{"compound": "adsorbate-free AlN(10-10)", "system": "reaction WF6 → WF5* + F* (dissociative adsorption), periodic surface cell, 0.93 nm²", "method": "r2SCAN+rVV10", "remark": "not checked against measurements; other bonds change too", "E(product) − E(separated reactants) [eV]": -6.84}
{"compound": "reaction Ni(CH2CHCH)(Cp)* → Ni(Cp)* + CH2CHCH* on Al-terminated Ni2Al3(10-11)", "method": "r2SCAN+rVV10//rev-vdW-DF2", "remark": "this method puts whole depositions too far uphill", "ΔE_rxn (species adsorbed separately) [eV]": -1.22}
{"compound": "ZnF2(110) surface", "system": "ligand transfer F* + AlCl(CH3)2 → Cl* + AlF(CH3)2, which hands Cl to a top Zn atom (originally bonded to 5 F; already with 1 Cl in place of as many F), 1.65 nm^2 surface supercell", "method": "rev-vdW-DF2//r2SCAN+rVV10", "remark": "not checked against measurements; other bonds change too", "reaction energy from the separated reactants to the adsorbed products, before desorption [eV]": -1.41}
{"compound": "dissociation of adsorbed CH3OH into adsorbed CH3O and H on PF3-precovered Ru(0001) (2.9 PF3 per nm²)", "system": "cell cross-section 1.02 nm^2", "method": "r2SCAN+rVV10//rev-vdW-DF2", "remark": "not checked against measurements", "ΔE_rxn (species adsorbed separately) [eV]": -0.56}
{"compound": "Si3N4(0001) (β phase) covered by NH2 at 6.0 per nm² and NH at 6.0 per nm²", "system": "etch step (*N)2SiF2 + HF(g) + H2O(g) → (*N)SiF3 + *NH + H2O(g) (HF breaking the Si-N back bond, with H2O as the proton's relay; once the site has reacted with 1 HF; the site also has a dative bond to *NH2), 1.50 nm^2 surface supercell", "method": "HSE06-D3(BJ)//r2SCAN+rVV10", "remark": "not checked against measurements; other bonds change too", "best-site net reaction energy including product desorption, relative to the separated reactants [eV]": -1.41}
{"compound": "reaction H2* → 2 H* on Ni/Si-terminated NiSi(111) precovered with 1.9 (EtCp) per nm²", "system": "cell cross-section 1.54 nm^2", "method": "r2SCAN+rVV10//rev-vdW-DF2", "remark": "not checked against measurements", "ΔE_rxn (species adsorbed separately) [eV]": -1.38}
{"compound": "F-terminated m-ZrO2(-111) (18.0 F nm⁻²)", "system": "ligand transfer F* + AlH(CH3)2 → H* + AlF(CH3)2, which hands H to a top Zr atom (originally bonded to 5 F and 3 O), 1.33 nm^2 surface supercell", "method": "HSE06-D3(BJ)//r2SCAN+rVV10", "remark": "not checked against measurements; the product has a lower form; the starting site has a lower form; the surface is metastable, as it has a lower form", "reaction energy at infinite separation of both reactants and products [eV]": 0.48, "energy of the desorbed gaseous product relative to its adsorbed state [eV]": 1.89}
{"compound": "the reaction Ta(CH3OH)(CH3O)3(NH)* → Ta(CH3O)3(NH)* + CH3OH* on N-terminated ε-TaN(10-11)", "method": "r2SCAN+rVV10//rev-vdW-DF2", "remark": "this method puts whole depositions too far uphill", "ΔE_rxn (species adsorbed separately) [eV]": -0.97}
{"compound": "the reaction SiHCl3* → SiHCl2* + Cl* on Si-terminated NbSi2(10-12) precovered with 5.2 I per nm²", "system": "1.53 nm² cell", "method": "optB88-vdW//rev-vdW-DF2", "remark": "not checked against measurements; the surface itself rearranges", "ΔE_rxn (species adsorbed separately) [eV]": -0.53}
{"compound": "reaction Si3H8* → SiH3SiHSiH3* + H* on Si-terminated IrSi(011) (axes b < a < c) precovered with 4.4 PF3 per nm²", "system": "cell cross-section 1.57 nm^2", "method": "rev-vdW-DF2", "remark": "not checked against measurements; an adsorbate has partly split", "ΔE_rxn (species adsorbed separately) [eV]": -0.85}
{"compound": "bare anatase TiO2(001)", "system": "etch step HF(g) → F (on 1 Ti) + H (on 1 O), with the surface's Ti-O parted (HF splitting its H-F bond, starting over Ti and O), 1.28 nm^2 surface supercell", "method": "ωB97M-V//r2SCAN+rVV10", "remark": "not checked against measurements; the surface is metastable, as it has a lower form", "energy of the product relative to the separated reactants [eV]": -2.59}
{"compound": "Cl atom transfer from adsorbed SiCl3OH to the Si-terminated Mo5Si3(110) surface, leaving SiCl2OH*", "method": "RPBE//rev-vdW-DF2", "remark": "not checked against measurements", "ΔE_rxn (species adsorbed separately) [eV]": -0.96}
{"compound": "otherwise clean silicon (001)-(2×1) surface whose top atomic layer is germanium", "system": "reaction SiH2Cl* → SiHCl* + H* (decomposition of an adsorbed fragment; the group's H moves to a surface Ge atom that is two bonds from its site) at the two atoms of one dimer (Ge-SiH2Cl and Ge-Cl), periodic surface cell, 2.36 nm²", "method": "RPBE//r2SCAN+rVV10", "remark": "not checked against measurements; the reference surface relaxed to a lower form", "ΔrE [eV]": 1.17, "ΔE_rxn, product at the best site found [eV]": -0.14}
{"compound": "the reaction CH3CNC(CH2)CH2* → CH3CNC(CH)CH2* + H* on Al/Cu-terminated θ-CuAl2(101)", "method": "rev-vdW-DF2", "remark": "not checked against measurements", "ΔE_rxn (species adsorbed separately) [eV]": 0.61}
{"compound": "dissociation of adsorbed HfNF3 into adsorbed HfNF2 and F on the Hf/N-terminated HfN(100) surface", "method": "r2SCAN+rVV10//rev-vdW-DF2", "remark": "this method puts whole depositions too far uphill", "ΔE_rxn (species adsorbed separately) [eV]": 0.71}
{"compound": "reaction Si2H6* → 2 SiH3* on Si-terminated CoSi2(111) precovered with 2.7 (Cp) per nm²", "system": "cell cross-section 1.49 nm^2", "method": "rev-vdW-DF2", "remark": "not checked against measurements; the search may have missed a lower arrangement of the layer", "ΔE_rxn (species adsorbed separately) [eV]": -0.87}